| Crystal | Space group | System | Theory | Remark | Result |
|---|---|---|---|---|---|
| second intermediate in the aqueous cleavage of the Si-H bond of Si(BH3⁻)(SiH3)(OH)-H (a cluster model of silicon with boron) by OH⁻ | - | 3 further explicit waters, etchant at 1 mol/L, associative path; at this point: with the bond broken and a new group on the center | ωB97M-V/SMD//B3LYP-D4 | continuum solvation is poor at so high a charge | intrinsic atomic orbital charge on the central Si 1.19 e; intrinsic atomic orbital charge on the leaving H -0.54 e |
| α-gallia | - | sodium on the gallium site (Na_{Ga}), dopant-favourable growth limit, (Δμ_Na, Δμ_Ga) = (-2.51, -3.53) eV with respect to the elements | r²SCAN with HSE06 band edges | not checked against measurements | formation energy with Fermi level at valence band top (charge +2) 3.65 eV; formation energy with Fermi level at valence band top (charge 0) 4.96 eV; formation energy with Fermi level at valence band top (charge -2) 7.31 eV; formation energy with Fermi level in mid gap 2.67 eV |
| exchange reaction NbBr5(g) + AlCl3(g) → NbBr4Cl(g) + AlBrCl2(g) | - | - | PBE0-D3(BJ)//ωB97X-D3(BJ) | not checked against measurements | reaction enthalpy at 298 K 1.6 kJ/mol |
| gaseous SnF4(NH3)⁻ | - | doublet, anion of: amminetetrafluorotin | ωB97X-D3(BJ) | - | highest Hirshfeld spin population on one F atom 0.12; Hirshfeld spin population on the ammine ligand 0.07 |
| an O vacancy in amorphous InGaZnO4 | - | 168-atom sample no. 5, Fermi level at the conduction band minimum, against ½O2 | HSE06 | a learned potential made the glass; not checked against measurements; corrected for the glass's own relaxation | formation energy at the most stable site (charge +2) 2.36 eV |
| the gas-phase dissociative electron attachment e⁻ + Br2 → Br⁻ + Br | - | parent molecule: bromine | CCSD(T)//ωB97X-D3(BJ) | not checked against measurements | thermochemical threshold energy at 0 K -1.42 eV |
| Ru | P63/mmc | cleavage through a sheet of Si on Ru sites in the (0001) plane, 3.95 Si per nm² or 1 per 4 primitive cells of the plane, neutral cell, cut between atomic planes 2.13 Å apart | r²SCAN+rVV10 on r²SCAN geometries | the same calculation in r2SCAN missed its lab check | change in the relaxed work of separation per Si atom (its segregation energy from the crystal to the new surface, negative if it embrittles) -1.04 eV; relative change in the relaxed work of separation (from the pure crystal's) -10.1 % |
| Cu(111) (clean) vs. a-HfO2 (6.7 OH nm⁻²) | - | initial uptake of (cyclopentadienyl)tris(dimethylamido)hafnium after the inhibitor 1,3-dimethylimidazol-2-ylidene (100 Pa; a layer with a one-molecule gap in each cell wherever it stays), partial pressure of the precursor: 10 Pa | transition-state theory on optB88-vdW//r²SCAN+rVV10 (no better than guessing on published processes) | r2SCAN+rVV10 missed its lab check on sticking probabilities; first steps on ideal surfaces, not a film's selectivity; one patch of a glass that a learned potential made; this approach missed its lab check on selectivity; uptake on Cu(111) is rough | log10 of the uptake rate on Cu(111) over that on HfO2 (250 °C) -13.0; log10 of the uptake rate on Cu(111) over that on HfO2 (350 °C) -11.9 |
| nitrided SiO2/4H-SiC (polar faces) | - | C atom (bonded to 4 Si at 1.85 to 1.97 Å; 3.7 Å from the defect's centre; 3.9 Å into the 4H-SiC from the interface at the Si face (0001) of 4H-SiC) at interstitial H (charge -1; 2.5 Å into the 4H-SiC from the interface at the Si face (0001) of 4H-SiC) in a stack | r²SCAN ΔSCF on HSE06 geometries | atoms' shifts narrowly missed their lab check; one small model of the interface | core-level C 1s binding-energy shift (relative to the mean line inside the 4H-SiC without the defect) -0.82 eV |
| bimolecular gas-phase abstraction step H + ZrCl4 → ZrCl3 + HCl | - | - | transition-state theory with Eckart tunneling on ωB97M-V//ωB97X-D3(BJ) | not checked against measurements | log10 of the rate constant in cm³ molecule⁻¹ s⁻¹ (100 °C, high-pressure limit) -15.9; log10 of the rate constant in cm³ molecule⁻¹ s⁻¹ (200 °C, high-pressure limit) -14.6; log10 of the rate constant in cm³ molecule⁻¹ s⁻¹ (300 °C, high-pressure limit) -13.7; log10 of the rate constant in cm³ molecule⁻¹ s⁻¹ (400 °C, high-pressure limit) -13.1 |
| a-Si3N4 surface bearing 4.3 NH2 groups and 4.3 NH groups per nm² | - | reaction Ru(tmm)(CO)3 → Ru(tmm)(CO)2* + CO (Ru(tmm)(CO)3 = tricarbonyl(trimethylenemethane)ruthenium) at a full inhibitor layer of butanoic acid (bound by nPrCOOH + NH2* → C4H7O2* + NH3; 4.3 per nm²), less one molecule per cell,, 1.16 nm² periodic slab, gas held at 10 Pa | transition-state theory on HSE06-D3(BJ)//r²SCAN+rVV10 | not checked against measurements; its edge-sharing tetrahedra may be unusually reactive; one patch of a glass that a learned potential made; the slab has a lower form; with estimated vibrations | log10 of the rate constant of the reaction from the adsorbed state in s⁻¹ (250 °C) -8.3 |
| gaseous Fe(CO)4(NCMe) | - | name: (acetonitrile)tetracarbonyliron | ωB97X-D3(BJ) | - | shortest Fe-C distance (center to ligand) 1.786 Å; longest Fe-C distance (center to ligand) 1.812 Å; Fe-N distance 1.960 Å; smallest C-Fe-C angle 91 degrees; largest C-Fe-C angle 120 degrees; smallest C-Fe-N angle 89 degrees |
| clean (001)-oriented C54 TiSi2 surface | - | Si atom (in C8H21N2Si; bonded to H and 2 N, and to Si of the surface) of reacted SiH2(NHtBu)2 (split into C8H21N2Si (on Si and Ti) and H (on Si)), coverage = 0.64/nm2 | RPBE ΔSCF on r²SCAN+rVV10 geometries | not checked against measurements; the thin slab distorts; the surface is metastable, as it has a lower form; other products may be lower | core-level Si 2p3/2 binding-energy shift (relative to Si bonded to 2 H and 2 N in gaseous SiH2(NHtBu)2, after adding the adsorbate-free surface's work function) -1.37 eV |
| pseudomorphic AlAs on GaAs(001) | - | As atom (bonded to 4 Al at 2.46 Å; 2.1 Å into the AlAs from the interface) in a stack | HSE06 | one small model of the interface | intrinsic-atomic-orbital (IAO) charge of As (ground state) -0.33 e |
| W(110)/a-SiO2/W(110) stack with 1.8 additional O atoms per nm² | - | interface #1 | LAK | one small model of the interface; the same calculation in HSE06 failed its lab check | electron barrier from the Fermi level to the oxide's CBM 2.27 eV |
| CH2CCH* dissociation into CH2C* and CH* on the Al/Sc-terminated Al3Sc(111) surface | - | - | harmonic transition-state theory on rev-vdW-DF2 | this method missed its lab check on barriers | log10 of the forward rate constant in s⁻¹ (200 °C) 3.7; log10 of the forward rate constant in s⁻¹ (300 °C) 5.4; log10 of the forward rate constant in s⁻¹ (400 °C) 6.6; log10 of the backward rate constant in s⁻¹ (300 °C, per site at unit coverages) 7.0 |
| amorphous WO3 surface bearing 4.1 OH groups per square nanometer, a model of the native oxide on W metal | - | reaction RuO4 → RuO4 (which only trades O with the surface, and is left with no bond to it), 1.46 nm² periodic slab, gas held at 10 Pa | transition-state theory on rev-vdW-DF2//r²SCAN+rVV10 | this method missed its lab check on sticking probabilities; one patch of a glass that a learned potential made; the saddle covers only part of the step; the saddle may be that of another motion | Arrhenius activation energy of the reaction from the adsorbed state (250 °C) 1.09 eV; log10 of the rate constant of the reaction from the adsorbed state in s⁻¹ (250 °C) 1.1; log10 of the forward rate per site in s⁻¹, ignoring the reverse reaction (250 °C) -6.7 |
| borophosphosilicate glass with a 3:2:14 molar ratio of boron to phosphorus to silicon (model composition Si28B6P4O75) | - | reaction B-O + HF → B-F + H-O of one molecule with one B-O bond, at one 1.35 Å bond selected for low product energy, attacked B coordinated by 3 O, leaving O by 1 B and 1 Si, B–O–Si angle 134° | r²SCAN on r²SCAN+rVV10 geometries | not checked against measurements; the glass is a bond-switching model | energy of the molecule beside the bond before it reacts (relative to the free gas and the empty glass) -0.34 eV |
| wurtzite beryllia | P63mc, hexagonal | interstitial magnesium (Mg_{i}) | r²SCAN | - | distance from the Mg atom to its nearest neighbour, O (charge +2) 1.86 Å |
| bare W(110) | - | reaction MoCl5 → MoCl4* + Cl* at a full inhibitor layer of isopropanol (bound by iPrOH → C3H7O* + ½ H2; 4.0 per nm²), less one molecule per cell,, 1.48 nm² cell | r²SCAN+rVV10 | not checked against measurements; from a constrained structure, not a true saddle; the inhibitors move aside, over an unknown barrier | transition-state energy (relative to the separated reactants) -5.75 eV; shift of the transition-state energy by the inhibitor (inhibited less uninhibited surface, each at its best site) 1.00 eV |
| intermediate in the aqueous oxidation of the Si-Si bond of SiH2(SiH3)-SiH3 (a cluster model of silicon) by H2O2 | - | 3 further explicit waters, etchant at 1 mol/L, multistep oxidation; at this point: with the bond whole | B3LYP-D4/C-PCM | - | Si-Si distance (bond to the leaving group) 2.365 Å |
| gas-phase dissociative ionization e⁻ + SiH3(nBu) → SiH2(nBu)⁺ + H + 2 e⁻ | - | - | CCSD(T)//ωB97X-D3(BJ) | not checked against measurements | thermochemical threshold energy at 0 K 10.62 eV |
| gas-phase ion-pair dissociation e⁻ + GeH3Br → GeH2Br⁺ + H⁻ + e⁻ | - | - | B2GP-PLYP-D3(BJ)//ωB97X-D3(BJ) | not checked against measurements | thermochemical threshold energy at 0 K 10.72 eV |
| the gas-phase dissociative electron attachment e⁻ + Si(iPr)Cl3 → Si(iPr)Cl2 + Cl⁻ | - | - | r²SCAN-D4//ωB97X-D3(BJ) | not checked against measurements | thermochemical threshold energy at 0 K 1.11 eV |